Computed values

## B20 CoSi(001) / 7 atomic planes of Ti-terminated rock-salt TiN(111) / B20 CoSi(001) junction, bottom layer first, near-coincidence cell with 5, 12 and 5 surface unit cells, strain no more than 2.4%, twist angles between neighbouring crystals' close-packed directions θ_1 = 7°, θ_2 = 7°
LDA + Landauer transport results
remark: the same calculation in r2SCAN missed its lab check on sharp joins of pure metals; an idealized interface; may not be converged; sensitive to the cell, as the crystal has few channels; its magnetic state is unsure
specific resistance of one spin channel alone (spin up): 98.2 fΩ m²
specific resistance of one spin channel alone (spin down): 98.2 fΩ m²

## Co solute at the Σ9 (221)[1-10] STGB in fcc Cu, on Cu sites, solute coverage 1.3 atoms/nm²
PBEsol + Landauer transport results
remark: the same calculation in r2SCAN missed its lab check on pure metals' clean boundaries; the solute hardly binds there; the solute's site lies off the boundary plane; what a magnetic solute adds depends strongly on the functional; may not be converged
specific resistance of one spin channel alone (spin up): 0.515 fΩ m²
specific resistance of one spin channel alone (spin down): 0.984 fΩ m²

## junction of two C11b-phase MoSi2(110) electrodes with interfacial F at an areal density of 2.8 atoms nm⁻², stack order bottom → top, close-packed rows ∥
r²SCAN + Landauer transport results
remark: this method missed its lab check on sharp joins of pure metals; an idealized interface; sensitive to the cell, as the crystal has few channels
specific resistance of one spin channel alone (spin up): 88.4 fΩ m²
specific resistance of one spin channel alone (spin down): 219 fΩ m²

## Co at the hcp Ru Σ7(0001) twist boundary, on Ru sites, solute coverage 2.26 atoms/nm²
LDA + Landauer transport results
remark: the same calculation in r2SCAN missed its lab check on pure metals' clean boundaries; what a magnetic solute adds depends strongly on the functional; the functionals differ on the solute's moment; may not be converged; its magnetic state is unsure
specific resistance of one spin channel alone (spin up): 1.22 fΩ m²
specific resistance of one spin channel alone (spin down): 1.22 fΩ m²

## B20 CoSi(001) / 4 atomic planes of hcp Ru(0001) / B20 CoSi(001) junction, bottom layer first, near-coincidence cell with 5, 15 and 5 surface unit cells, strain no more than 1.7%, twist angles between neighbouring crystals' close-packed directions θ_1 = 3°, θ_2 = 3°
r²SCAN + Landauer transport results
remark: this method missed its lab check on sharp joins of pure metals; an idealized interface; sensitive to the cell, as the crystal has few channels
specific resistance of one spin channel alone (spin up): 95.5 fΩ m²
specific resistance of one spin channel alone (spin down): 112 fΩ m²

## bcc Mo(110) / 15 atomic planes of O-terminated monoclinic MoO2(010) / bcc Mo(110) junction, bottom layer first, near-coincidence cell with 12, 3 and 12 surface unit cells, strain no more than 2.8%, twist angles between neighbouring crystals' close-packed directions θ_1 = 12°, θ_2 = 12°
r²SCAN + Landauer transport results
remark: this method missed its lab check on sharp joins of pure metals; an idealized interface; a layer is distorted or partly rebuilt
specific resistance of one spin channel alone (spin up): 11.1 fΩ m²
specific resistance of one spin channel alone (spin down): 12.1 fΩ m²

## fcc Cu(111) / L10 TiAl(101) junction, bottom-up sequence, lattice matching 18:7 (surface cells), largest strain 1%, in-plane rotation of close-packed rows 19° per successive crystal
PBEsol + Landauer transport results
remark: the same calculation in r2SCAN missed its lab check on sharp joins of pure metals; an idealized interface; its magnetic state is unsure
specific resistance of one spin channel alone (spin up): 2.20 fΩ m²
specific resistance of one spin channel alone (spin down): 2.20 fΩ m²

## Co at the Σ5 (210)[001] symmetric tilt grain boundary in fcc Ir, substituting for Ir, 3.03 solute atoms per nm²
r²SCAN + Landauer transport results
remark: this method missed its lab check on pure metals' clean boundaries; what a magnetic solute adds depends strongly on the functional; may not be converged
specific resistance of one spin channel alone (spin up): 1.31 fΩ m²
specific resistance of one spin channel alone (spin down): 1.21 fΩ m²

## Mn substituting for Ru at the Σ3 (112)[1-10] symmetric tilt grain boundary in CsCl-type RuAl, 1.15 solute atoms per nm²
r²SCAN + Landauer transport results
remark: this method missed its lab check on pure metals' clean boundaries; what a magnetic solute adds depends strongly on the functional; may not be converged
specific resistance of one spin channel alone (spin up): 1.63 fΩ m²
specific resistance of one spin channel alone (spin down): 1.70 fΩ m²

## Σ5 (210) twin boundary in B20 CoSi
r²SCAN + Landauer transport results
remark: this method missed its lab check on pure metals' clean boundaries; sensitive to the cell, as the crystal has few channels; may not be converged
specific resistance of one spin channel alone (spin up): 86.3 fΩ m²
specific resistance of one spin channel alone (spin down): 117 fΩ m²

## Σ11 (113) symmetric tilt grain boundary about the [1-10] axis in fluorite CoSi2, with Mn substituting for Co, with 1.07 solute atoms per square nanometre
PBEsol + Landauer transport results
remark: the same calculation in r2SCAN missed its lab check on pure metals' clean boundaries; the functionals differ widely on the added resistance; what a magnetic solute adds depends strongly on the functional; the functionals differ on the solute's moment; may not be converged
specific resistance of one spin channel alone (spin up): 3.78 fΩ m²
specific resistance of one spin channel alone (spin down): 3.78 fΩ m²

## Mn at the Σ5 (310)[001] symmetric tilt grain boundary of Rh (fcc), on Rh sites, solute coverage 1.09 atoms/nm²
PBEsol + Landauer transport results
remark: the same calculation in r2SCAN missed its lab check on pure metals' clean boundaries; what a magnetic solute adds depends strongly on the functional; may not be converged
specific resistance of one spin channel alone (spin up): 1.08 fΩ m²
specific resistance of one spin channel alone (spin down): 1.05 fΩ m²

## the bcc Mo(110) / 55.2 O atoms per nm² / bcc Mo(110) junction, listed from the bottom up, close-packed rows parallel
LDA + Landauer transport results
remark: the same calculation in r2SCAN missed its lab check on sharp joins of pure metals; an idealized interface; a lower structure may exist
specific resistance of one spin channel alone (spin up): 16.5 fΩ m²
specific resistance of one spin channel alone (spin down): 19.1 fΩ m²

## (22-43)[1-100] symmetrical tilt boundary in hexagonal close-packed titanium
r²SCAN + Landauer transport results
remark: this method missed its lab check; its magnetic state is unsure
specific resistance of one spin channel alone (spin up): 6.56 fΩ m²
specific resistance of one spin channel alone (spin down): 6.54 fΩ m²

## D022 Al3Ti(112) / 7.3 F atoms per nm² / D022 Al3Ti(112) junction, from the lower lead upward, close-packed rows aligned, the leads mutually twinned
LDA + Landauer transport results
remark: the same calculation in r2SCAN missed its lab check on sharp joins of pure metals; an idealized interface; its magnetic state is unsure; a lower structure may exist
specific resistance of one spin channel alone (spin up): 5.15 fΩ m²
specific resistance of one spin channel alone (spin down): 5.15 fΩ m²

## the bcc Mo(110) / about 7 Å of melt-quenched MoO3 / bcc Mo(110) junction, the lowest in energy of 3 small samples, listed from the bottom up, close-packed rows parallel
r²SCAN + Landauer transport results
remark: this method missed its lab check on sharp joins of pure metals; a learned potential made the glass; the film has reacted with the leads
specific resistance of one spin channel alone (spin up): 13.6 fΩ m²
specific resistance of one spin channel alone (spin down): 20.3 fΩ m²